S₂Y (space group P2₁/c); r²SCAN-L; hole eff. mass (directional harmonic avg.) 0.365 mₑ
TiMo3 (space group Fm-3m), +2% biaxial strain in the (111) plane; MACE-MPA-0 (machine-learned potential); average volume per atom 16.1 Å³/atom
AgAlCuMn (space group F4̄3m); vdW-DF-cx (remark: doubtful: it includes the strain energy of another functional's geometry); enthalpy of formation 0.04 eV/atom
MgTe (space group Fm-3m), -0.5% uniaxial strain along [001]; HSE06; density 4.866 g/cm³; mean nearest-neighbor separation 2.947 Å; d_min(Te–first shell) 2.947 Å; distance from tellurium to the furthest atom in its first coordination sphere 2.966 Å; avg. transverse strain εT 0.114 % [experiment: unstrained MgTe (wurtzite, P63mc): density = 3.86 g/cm³ (calculated (X-ray) density)]
K5CuP2 (space group R-3m); sX-LDA; me* 0.21 mₑ
Cu₃F₈Te (space group C222); PBEsol; average volume per atom 15.1 Å³/atom
Hf₃Se₇TeV (space group P3m1); TM (remark: doubtful: it includes the strain energy of another functional's geometry); enthalpy of formation -1.16 eV/atom
InNZr₃ (space group Pm3̄m), uniaxial strain ∥ [001]: -2%; AM05; calculated energy gap 0.00 eV